Calculated properties

[r2SCAN meta-GGA] amorphous InGaZnO4 of low density (4.75 g/cm³), In atom (bonded to 4 O; 2.50 Å from the defect) at interstitial H (charge -1; as H on metal; nearest metals Zn at 1.6 Å, In at 2.5 Å, Zn at 2.7 Å, Zn at 3.0 Å and In at 3.1 Å) (remark: not checked against measurements; a learned potential made the glass; usually not the lowest form at this charge; includes a lasting rearrangement of the glass; without the cell's charged background, about 0.2 eV higher per unit of positive charge; with the core hole its sign may differ): initial-state contribution to the In 1s binding energy shift from the average over In atoms in the defect-free film = 0.10 eV, initial-state In 1s core-level binding energy shift relative to the same atom in the defect-free structure = -0.12 eV